DFT results

r²SCAN+rVV10 gives Bi10Te3 (space group R-3m) a bulk modulus B0 of 34 GPa.
r2SCAN predicts that orthorhombic Ga1 Se2 (space group Fdd2) has a bulk modulus B0 of 39 GPa.
r²SCAN+rVV10 predicts that melilite-type Ba₂ZnGe₂OS₆ has a bulk modulus B0 of 48 GPa.
r²SCAN+rVV10 gives monoclinic Si4 Y2 Zr3 (space group P2₁/c) a bulk modulus B0 of 117 GPa.